First-principles data

At the LDA level, triclinic C22H10Cl4N2 [P-1, #2] (at 3 GPa) shows a conduction-band effective mass of 1.40 m0.
According to OFR2, monoclinic Mo3S4Se2 [Cm, #8] (remark: doubtful) has a conduction-band effective mass of 0.65 m0.
At the PBEsol level, monoclinic ordered Sn0.25Si0.75O2 [C2, #5] shows a conduction-band effective mass of 0.80 m0.
At the r²SCAN level, rhombohedral Al5B2P2As5 [R3m, #160] shows a conduction-band effective mass of 0.26 m0.
At the r²SCAN level, orthorhombic MnCdBaO4 [Fmm2, #42] (remark: doubtful) shows a conduction-band effective mass of 0.39 m0.
At the PBEsol level, trigonal Cd3BeMg2Te6 [P3m1, #156] (-0.5% biaxial strain in the (0001) plane) shows a conduction-band effective mass of 0.11 m0.
At the HSE06 level, tetragonal Al2Ba2O5 [P4/mmm, #123] (at 10 GPa) shows a conduction-band effective mass of 0.65 m0.
At the LDA+SOC level, tetragonal CS2 [P42/mnm, #136] shows a conduction-band effective mass of 1.51 m0.
At the r²SCAN level, high tridymite (SiO2) (+2.25% shear strain between [11-20] and [0001]) shows a conduction-band effective mass of 0.60 m0. When SiO2 (amorphous) is measured, the electron mass is 0.5 m_e (film, tunnelling effective mass, thermally grown thin oxide, Fowler-Nordheim tunnelling).
At the LAK level, trigonal TiSrP2O8 [P-3m1, #164] shows a conduction-band effective mass of 1.29 m0.
At the rSCAN level, monoclinic Nb2O5 [C2/m, #12] (remark: doubtful: a label or description may not fit the structure that was computed) shows a conduction-band effective mass of 0.75 m0. Experimentally, Nb2O5 (phase not stated) has an electron mass of 3 m_e (density-of-states).
At the r2SCAN-L level, CdGa2GeAs4 [I-42m] (remark: doubtful: the gap is so narrow that the bands may be inverted) shows a conduction-band effective mass of 0.02 m0.
According to PBEsol, rhombohedral ordered Mg0.5Cd0.5CN2 [R-3m, #166] has a conduction-band effective mass of 0.87 m0.
At the r²SCAN level, AgSc4AlSe8 [P-42m] (+2.4% uniaxial strain along [100], other dimensions held) shows a conduction-band effective mass of 2.21 m0.
At the TASK level, BaCaNH [P63mc] (+2.4% uniaxial strain along [0001], other dimensions held) shows a conduction-band effective mass of 2.88 m0.
At the PBEsol level, monoclinic ordered Ga0.5Al0.5N [C2/m, #12] shows a conduction-band effective mass of 0.32 m0.